Simulation summary

At the DFT (PBEsol) level, MoPd2Au2 (space group P-3m1) shows a lowest optical phonon at the zone centre (negative if imaginary) of 34.02 cm⁻¹.